formula, space group, system, method, remark, result
Pd5Pt7Al4, Amm2, -, PET-OMat-S (machine-learned potential), -, shear modulus (Hill average) 63.12 GPa; Young's modulus (Hill average) 170.2 GPa; highest zone-centre vibration of the computed cell 305.8 cm⁻¹; energy of mixing from Pt3Al and Pd3Al in the P4/mbm structure -10.38 meV/atom; Poisson's ratio (Hill average) 0.348; longitudinal speed of sound in a polycrystal 4.423 km/s
hexagonal Nb6CN5, "P-6m2, no. 187", "Sn incorporated on the Nb sublattice (Sn_Nb) (site 1 of 3), substituted fraction x = 1/24", r2SCAN meta-GGA, -, substitution energy 5.35 eV
orthorhombic CsCdZn3As3, "Pmm2, no. 25", "neutral Zn self-interstitial (Zn_i), 32 atoms/cell", r2SCAN meta-GGA, -, largest shift of a host atom 0.273 Å
InGaAl2N4, I-42m, "Sn substituting for Al, 1 in 8", HSE06 hybrid DFT, -, substitution energy 4.93 eV
orthorhombic V3Cr3Mn2, "Pmmm, no. 47", -, r2SCAN meta-GGA, -, lattice constant a 4.031 Å; lattice constant b 4.054 Å; lattice constant c 5.714 Å
monoclinic V3Mo8, "C2/m, no. 12", "Cr incorporated on the vanadium sublattice (Cr_V) (site 2 of 2), substituted fraction x = 1/9", SOGGA11, doubtful: it includes the strain energy of another functional's geometry, substitution energy 0.51 eV
orthorhombic SnSiGe2, "Pmc21, no. 26", "(010) slab, H-capped slab of thickness 21.3 Å", optB86b-vdW, doubtful: it includes the strain energy of another functional's geometry, surface energy relative to the bulk and H2 molecules 0.595 J/m²
trigonal Sn2PtSe6, "P-31m, no. 162", "free-standing 2D crystal, 2 ML", vdW-DF2, -, ionization potential 6.22 eV
trigonal Nb4Ga2BC, "P-31m, no. 162", -, revTPSS, doubtful: it includes the strain energy of another functional's geometry, energy of mixing from Nb2GaC and Nb2GaB in the P63/mmc structure -17.02 meV/atom
tetragonal Co3Pt, "I4/mmm, no. 139", "neutral vacancy on the Pt sublattice (V_Pt), 32 atoms/cell", r2SCAN meta-GGA, -, density of states within about 0.4 eV of the Fermi level 0.814 states/eV per atom; spin polarisation near the Fermi level -70.14 %; net spin moment of the cell 49.58 μB; largest spin moment on one atom 2.094 μB
rhombohedral Ca2Pt3Sn, "R-3m, no. 166", "Pd incorporated on the Pt sublattice (Pd_Pt), substituted fraction x = 1/12", OFR2, doubtful: it includes the strain energy of another functional's geometry, substitution energy 0.28 eV
tetragonal ZrGeO4, "I41/amd, no. 141", "(110) slab, 7.1 Å thick layer", DFT (PBEsol), -, electron affinity 4.30 eV